Computed values

Fe5Pt4Ni7 (Pmmm)
functional: HSE06 hybrid DFT
DOS within ~0.4 eV of EF: 0.246 states/eV per atom
DOS spin polarization near EF: -37.51 %
maximum local spin moment: 3.601 μ_B

Sc₂AlSi₂ (P4/mbm, no. 127), neutral antisite silicon on the scandium sublattice, calculated in a cell of 30 atoms
functional: mBEEF
DOS within ~0.4 eV of EF: 0.363 states/eV per atom

TiMo₃Se₄Te₄ (P3m1, no. 156)
functional: r²SCAN+rVV10
cell parameter a: 3.469 Å
lattice parameter c: 26.98 Å

TiV₂N (P4/nmm, no. 129)
functional: PET-MAD-S 1.6 (machine-learned potential)
lowest optical-branch frequency at the BZ center (negative for an imaginary mode): 110.2 cm⁻¹

V2Si2O7 (C2/m), Ga substituting for Si, 1 in 6
functional: DFT (PBEsol)
substitution energy E_sub: 2.21 eV

B₄As₃P (P4̄3m, no. 215)
functional: DFT (PBEsol)
mh* (harmonic average over directions): 0.252 mₑ
Voigt–Reuss–Hill shear modulus: 136.0 GPa
VRH Young's modulus: 312.7 GPa
max. Γ phonon freq. (computed cell): 748.9 cm⁻¹
50th-percentile optical transition energy: 5.611 eV
mixing energy relative to BP and BAs in the F4̄3m structure: 10.41 meV/atom

Nb₄B₇C (P6̄m2, no. 187)
functional: PET-OMAD-S (machine-learned potential)
K0: 257 GPa

CaSbF₆ (R3̄, no. 148), (101̄0) surface, 8.7 Å slab
functional: DFT-LDA
remark: doubtful: the cells may differ in a second way, such as a distortion that only some of them made, so their differences needn't come from the stated change
DOS within ~0.2 eV of EF: 0.138 states/eV per atom

TiTaWMo (F-43m), neutral Mo vacancy, 32-atom cell, from the pure elements
functional: r²SCAN+SOC
energy of formation: 2.87 eV

SiN₂ (Pa3̄, no. 205), copper substitutional on silicon, 1 of 8 replaced
functional: vdW-DF2
calculated widest gap in the density of states around EF: 3.382 eV
calculated ε(lowest unoccupied) − ε(highest occupied): 0.000 eV

Pd₂Ag₇ (P6̄2m, no. 189), neutral antisite palladium on the silver sublattice (13-fold site), silver-rich, 27 atoms/cell
functional: r2SCAN meta-GGA
energy of formation: -0.02 eV

La₂Rh₄InSn₃ (P4̄m2, no. 115), neutral rhodium self-interstitial, pure-element reservoirs, 30-atom supercell
functional: MS1
remark: doubtful: it includes the strain energy of another functional's geometry
energy of formation: 0.80 eV

Sc₂MnC₂ (C2/m, no. 12)
functional: DFT (PBEsol)
average volume per atom: 12.8 Å³/atom

HfNb₂Ge, (001) film, approximately 8 Å thick, indexed in the ordered unit cell, with Zr on the outermost Nb sites
functional: HSE12s
DOS within ~0.2 eV of EF: 0.839 states/eV per atom

hafnium mononitride (P6₃/mmc, no. 194), (101̄0) surface, 8.1 Å slab
functional: HISS
electron work function: 3.92 eV
experiment: HfN (Fm-3m): work function 3.7 eV

Cd5ZnS3Se3 (Cm), neutral Cd vacancy (site 2 of 5), 24-atom cell
functional: vdW-DF2
calculated widest gap in the density of states around EF: 0.752 eV
calculated ε(lowest unoccupied) − ε(highest occupied): 0.000 eV

Fe₃Ir₈ (C2/m, no. 12)
functional: DFT (PBEsol)
remark: without LO-TO splitting
highest phonon wavenumber at q = 0 (without LO–TO splitting): 227 cm⁻¹

SrGaP (Pnma, no. 62), arsenic substitutional on phosphorus, 1 of 8 replaced
functional: HSE06 hybrid DFT
remark: doubtful: it includes the strain energy of another functional's geometry
substitution energy E_sub: -0.02 eV

HfRh₂Co (P4/mmm, no. 123), neutral antisite rhodium on the hafnium sublattice, pure-element reservoirs, 32-atom supercell
functional: r²SCAN+rVV10
remark: doubtful: it includes the strain energy of another functional's geometry
energy of formation: 3.41 eV

chalcopyrite MgSiAs2 (I-42d), Fe substituting for Mg, 1 in 10
functional: r²SCAN+rVV10
cell spin magnetic moment: 4 μ_B
maximum local spin moment: 3.341 μ_B

PtAg5 (P4/mmm)
functional: rMS-RPBEl
remark: doubtful: it includes the strain energy of another functional's geometry
E_f: 0.02 eV/atom

ScTl₂BiS₄ (P2/m, no. 10), lead substitutional on bismuth, 1 of 4 replaced
functional: HSE06 hybrid DFT
remark: doubtful: it includes the strain energy of another functional's geometry
substitution energy E_sub: 0.71 eV

Pb₆SnS₃Se₄ (P1, no. 1)
functional: HSE06 hybrid DFT
calculated widest gap in the density of states around EF: 0.478 eV
calculated ε(lowest unoccupied) − ε(highest occupied): 0.478 eV

strontium dioxide (Cmcm, no. 63), scandium substitutional on strontium, 1 of 16 replaced
functional: rev-vdW-DF2
cell spin magnetic moment: 1 μ_B
maximum local spin moment: 0.508 μ_B